Computed values

Within r²SCAN ΔSCF on r²SCAN+rVV10 geometries, an S atom (bonded to H and C, and to Si of the surface) of intact adsorbed EtSH on bare β-Si3N4(0001) (coverage 0.67 per nm²) (remark: its lab check passed, but had no case like this; the surface is metastable, as it has a lower form; at best metastable, as a reacted form is lower) is found to have a core-level S 2p3/2 binding energy (from the vacuum level of the adsorbate-free surface, calibrated to one measured line) of 170.29 eV.